thermal ALD of Ru on Ru(0001) from [RuCl2(CO)3]2, then chd (doses: 10 Pa for 2 s then 100 Pa for 10 s, with 5 s purges, chd: 1,3-cyclohexadiene) was studied in a mean-field microkinetic model on r2SCAN+rVV10//rev-vdW-DF2 (worse than guessing on published processes) (remark: this model missed its lab check; the model has no sink for the precursor's carbon, so any that stays limits growth; no growth of Ru, with solid C favoured; that may be false, as this functional puts deposition too far uphill; the outcome rests on a by-product's vapour pressure, which is very unsure; a gap in growth may be false, as a full layer can jam in the model), where its net Ru growth per cycle at 400 °C equals 0.011 atoms/nm².